- Hf2ZrVN4 [P-6m2]: DFT-PBEsol volume 11 Å³ per atom